DFT results

| compound | space group | system | theory | result | experiment |
|---|---|---|---|---|---|
| InAlPAs | R3m | -0.5% biaxial strain in the (0001) plane | r2SCAN | orientationally averaged effective hole mass (harmonic average) 0.212 m_e | - |
| ThCr2Si2-type Co$_2$LaP$_2$ | - | - | WC | magnetization M 0.18 μB per atom | saturation moment per atom = 0.156 μB (tetragonal, magnetic measurement) |